| crystal | space group | case | functional | remark | result |
|---|---|---|---|---|---|
| diamond cubic Si | Fd-3m | B on Si's site next to interstitial C, charge +1, C3v symmetry, local vibrational mode: the highest of 2, mainly a stretch of C-B | PBEsol at r²SCAN's lattice | the structure may be metastable in r2SCAN | harmonic mode frequency ω (64-site supercell, Brillouin zone sampled at one point) 1365 1/cm |
| AlI3(a) → AlI2(a) + I(a) on the Mo(111) facet | - | - | harmonic transition-state theory on rev-vdW-DF2 | this method missed its lab check on barriers; it probably has a faster way to split | log10 of the forward rate constant in s⁻¹ at 200 °C 11.5; log10 of the forward rate constant in s⁻¹ at 300 °C 11.6; log10 of the forward rate constant in s⁻¹ at 400 °C 11.7; log10 of the site-normalized backward rate constant in s⁻¹ at unit coverages, 300 °C 6.0; reactive sticking coefficient at 300 °C (log10) 0.0 |
| amorphous Hf2Si2O5N2 | - | reaction Hf-N + H2O → Hf-OH + H-N of one molecule with one Hf-N bond, at one 2.01 Å bond picked for a low transition state, with the attacked Hf bonded to 3 O and 2 N, and the leaving N to 4 Hf at angles of 96°, 103° and 151° to the bond | rev-vdW-DF2 on r²SCAN+rVV10 geometries | not checked against measurements; a learned potential made the glass; other bonds change too; the search is unsure in glasses with a metal | energy of the pre-reaction complex relative to the gas-phase molecule and the bare glass -0.68 eV |
| one In atom filling a single Ni vacancy 0.3 Å beneath the Ni/Si-terminated (111) facet of NiSi | - | c > a > b cell setting, In does not stay on the site when relaxed | RPBE on rescaled rev-vdW-DF2 geometries | the same calculation in rev-vdW-DF2 missed its lab check on pure metals; metastable, as the impurity lies lower away from the site; reference state: metastable, as a structure with a displaced host atom lies over 1 eV lower | energy change on moving the impurity to this site from an equivalent site 4.0 Å below the surface -2.63 eV |
| HfF4 in the amorphous phase | - | reaction Hf(CH3)3* + F* + CH4(g) → Hf(CH3)4* + HF(g) at a top Hf atom (originally bonded to 6 F), 1.39 nm² supercell | HSE06-D3(BJ)//r²SCAN+rVV10 | not checked against measurements; one site of one small amorphous model | ligand-uptake reaction energy 2.99 eV |
| Rh(CH2CHCH2)2* + H* → Rh(CH2CHCH2)* + CH3CHCH2* on Si-terminated RhSi(011) (MnP-type, b < a < c) | - | - | optB88-vdW//rev-vdW-DF2 | the same calculation in rev-vdW-DF2 missed its lab check; the saddle is only one stage's, and another may be higher; DFT didn't follow the whole path | activation barrier from reactants adsorbed at infinite separation 0.84 eV |
| CoSi2(111) without adsorbates, its outer trilayer consisting of one Co plane between two Si planes | - | F atom (in C4F5; bonded to C; one of 5 alike) of reacted hexafluorobutadiene (split into C4F5 (on Co and Si) and F (on Si)), surface concentration Γ = 0.91 nm⁻² | r²SCAN ΔSCF on r²SCAN+rVV10 geometries | its lab check passed, but had no case like this; other products may be lower | fluorine 1s electron binding energy below the Fermi level after calibration against a single experimental peak 685.28 eV |
| bare Cu(111) | - | tetrakis(dimethylamido)hafnium adsorbed on a full inhibitor layer of ethanethiol (bound by EtSH → C2H5S* + ½ H2; 6.1 per nm²), 1.48 nm² cell | r²SCAN+rVV10 | - | smallest separation between an H atom of the molecule and an C atom of an inhibitor 2.76 Å; height of the precursor Hf atom above the topmost heavy atom of the undisturbed layer 4.2 Å; q_Bader of the adsorbed molecule 0.01 e |
| BaRu3Sn6 | Cmcm | structure optimized with r2SCAN, axes chosen so that b > a > c | r²SCAN + Boltzmann transport with a constant mean free path | not checked against measurements | [ρ(B) − ρ(0)]/ρ(0) (orbital, B ⊥ J, mean of three axes, Bλ = 100 T nm) 2.8 %; [ρ(B) − ρ(0)]/ρ(0) (orbital, B ⊥ J, mean of three axes, Bλ = 1000 T nm) 97 %; longitudinal orbital MR ratio [ρ(B) − ρ(0)]/ρ(0) at Bℓ = 100 T nm, three-axis mean 0.93 %; longitudinal orbital MR ratio [ρ(B) − ρ(0)]/ρ(0) at Bℓ = 1000 T nm, three-axis mean 16 % |
| CH2C(C)CH(a) → CH2C(C)C(a) + H(a) on the Ru(10-15) facet | - | - | harmonic transition-state theory on r²SCAN+rVV10//rev-vdW-DF2 | the same calculation in rev-vdW-DF2 missed its lab check on barriers | log10 of the forward rate constant in s⁻¹ at 200 °C 9.4; log10 of the forward rate constant in s⁻¹ at 300 °C 10.1; log10 of the forward rate constant in s⁻¹ at 400 °C 10.6; log10 of the site-normalized backward rate constant in s⁻¹ at unit coverages, 300 °C 6.9 |
| reaction AlI* → Al* + I* on Al/Ni-terminated NiAl(110) precovered with 3.2 I per nm² | - | supercell area of 0.94 nm² | rev-vdW-DF2 | this method missed its lab check on clean surfaces' barriers; the barrier may be too high, as the path starts above the reactants' lowest state; an earlier saddle may be higher | barrier height from the adsorbed reactant to the transition state 1.30 eV; reverse barrier referenced to the products adsorbed separately 0.74 eV; TS energy shift, covered minus clean surface, gas-referenced 0.45 eV |
| non-crystalline In–Ga–Zn oxide with [In]:[Ga]:[Zn] = 1:1:4 | - | O atom (bonded to 2 In and 2 Zn at 1.99 to 2.17 Å), quenched, defect-free, sample ID 4 | DFT (r2SCAN) | such values missed their lab check; a learned potential made the glass | ¹⁷O quadrupole coupling C_Q (eQV_zz/h) 2.37 MHz; quadrupolar asymmetry parameter ηQ 0.38 |